Calculated properties

[HSE06 ΔSCF on r²SCAN+rVV10 geometries] β-Si3N4 (0001) facet functionalized with NH2 at 6.0/nm² and NH at 6.0/nm², surface N atom (bonded to 2 H and Si, and to Al of the adsorbate; donating an H bond to N; level with the adsorbate-free surface's top heavy atom; one of 2 alike) beside the adsorbed product of the step N-H* + AlEt3 → N-AlEt2* + C2H6, coverage 0.67 per nm² (remark: its lab check passed, but had no case like this; the product may have lower forms): N 1s XPS peak position on a binding-energy scale zeroed at the adsorbate-free surface's vacuum level and calibrated with one measured line = 402.49 eV, N 1s core-level shift with respect to the substrate line = 2.06 eV
[HSE06 ΔSCF on r²SCAN+rVV10 geometries] pristine AlN (10-10) facet, N atom (bonded to 3 H, and to Al of the surface; donating an H bond to N) of intact adsorbed NH3, coverage 1.08 per nm² (remark: its lab check passed, but had no case like this): N 1s XPS peak position on a binding-energy scale zeroed at the adsorbate-free surface's vacuum level and calibrated with one measured line = 405.75 eV, N 1s core-level shift with respect to the substrate line = 4.63 eV
[HSE06 ΔSCF on r²SCAN+rVV10 geometries] amorphous Al2O3 with 7.2 OH per nm², N atom (bonded to 2 C and Si, and to Al of the surface) of intact adsorbed SiMe3(NMe2), coverage 0.90 per nm² (remark: its lab check passed, but had no case like this; one small patch, and a learned potential made the glass; the surface is metastable, as it has a lower form): N 1s XPS peak position on a binding-energy scale zeroed at the adsorbate-free surface's vacuum level and calibrated with one measured line = 405.00 eV
[PBEsol ΔSCF on r²SCAN+rVV10 geometries] pristine Mo(110), N atom (in NH; bonded to H, and to 3 Mo of the surface) of the adsorbed product of the step NH2* → NH* + H* (earlier: NH2 is adsorbed alone), coverage 0.89 per nm² (remark: the product may have lower forms): N 1s core-level binding energy relative to EF (calibrated against one experimental peak) = 397.48 eV
[r²SCAN ΔSCF on r²SCAN+rVV10 geometries] clean, distorted cubic TaN(100) surface, surface N atom (bonded to H and 4 Ta; 0.3 Å above the adsorbate-free surface's top heavy atom) beside reacted HCOOH (split into CHO2 (on Ta) and H (on N)), coverage 0.65 per nm² (remark: its lab check passed, but had no case like this; the thin slab distorts; the surface is metastable, as it has a lower form; the slab is probably too thin, so it may be 0.4 eV off; other products may be lower): N 1s core-level binding energy relative to EF (calibrated against one experimental peak) = 398.55 eV, N 1s core-level shift with respect to the substrate line = 0.13 eV, N 1s initial-state shift vs. the substrate line = -0.35 eV, relaxation contribution to the N 1s chemical shift with respect to the substrate peak = 0.48 eV
[PBEsol ΔSCF on r²SCAN+rVV10 geometries] hydroxylated monoclinic ZrO2(-111) surface (4.5 bridging OH/nm²), N atom (in C6H18HfN3; bonded to 2 C and Hf, and to Zr of the surface; one of 2 alike) of the adsorbed product of the step O-H* + Hf(NMe2)4 → O-Hf(NMe2)3* + HNMe2, coverage 0.75 per nm² (remark: its lab check passed, but had no case like this; the product may have lower forms): N 1s XPS peak position on a binding-energy scale zeroed at the adsorbate-free surface's vacuum level and calibrated with one measured line = 402.83 eV
[PBEsol ΔSCF on r²SCAN+rVV10 geometries] pristine Ru(0001), N atom (bonded to 2 C and Hf, and to Ru of the surface; one of 3 alike) of intact adsorbed Hf(NMe2)4, coverage 0.99 per nm² (remark: its lab check passed, but had no case like this): N 1s core-level binding energy relative to EF (calibrated against one experimental peak) = 398.82 eV
[HSE06 ΔSCF on r²SCAN+rVV10 geometries] OH/H-terminated Si(100)-(2×1) (one of each per dimer, all OH on the same side of the dimer row), N atom (in C11H24N3Zr; bonded to H, 2 C and Zr) of reacted ZrCp(NMe2)3 (turned into C11H24N3Zr (with H from the slab, on O)), coverage 0.85 per nm² (remark: its lab check passed, but had no case like this; other products may be lower): N 1s XPS peak position on a binding-energy scale zeroed at the adsorbate-free surface's vacuum level and calibrated with one measured line = 404.79 eV
[HSE06 ΔSCF on r²SCAN+rVV10 geometries] α-quartz SiO2(0001) with 9.7 geminal silanols per nm², N atom (in C12H33HfN4; bonded to H, 2 C and Hf; donating an H bond to O) of reacted Hf(NEtMe)4 (turned into C12H33HfN4 (with H from the slab, on O)), coverage 0.70 per nm² (remark: its lab check passed, but had no case like this; other products may be lower): N 1s XPS peak position on a binding-energy scale zeroed at the adsorbate-free surface's vacuum level and calibrated with one measured line = 405.49 eV
[RPBE ΔSCF on r²SCAN+rVV10 geometries] pristine NiAl (110) facet, N atom (bonded to 2 C and Si, and to Al of the surface; one of 2 alike) of intact adsorbed SiMe2(NMe2)2, coverage 1.08 per nm² (remark: its lab check passed, but had no case like this; the hole is probably overscreened in this small cell): N 1s core-level binding energy relative to EF (calibrated against one experimental peak) = 399.86 eV
[r²SCAN ΔSCF on r²SCAN+rVV10 geometries] pristine W(110), N atom (in N2; bonded to N, and to 3 W of the surface; one of 2 alike) of reacted N2O (split into N2 (on W) and O (on W)), coverage 0.88 per nm² (remark: its lab check passed, but had no case like this; other products may be lower): N 1s core-level binding energy relative to EF (calibrated against one experimental peak) = 398.43 eV
[PBEsol ΔSCF on r²SCAN+rVV10 geometries] TiN(111) with a complete O monolayer at the would-be N positions and 1/3 ML of H bound to O, N atom (in C8H27MoN4; bonded to H, 2 C and Mo; donating 2 H bonds to O; one of 3 alike) of reacted Mo(NMe2)4 (turned into C8H27MoN4 (with H3 from the slab, on O)), coverage 1.08 per nm² (remark: its lab check passed, but had no case like this; an idealized termination; other products may be lower; the hole is probably overscreened in this small cell): N 1s core-level binding energy relative to EF (calibrated against one experimental peak) = 400.43 eV, N 1s core-level shift with respect to the substrate line = 3.00 eV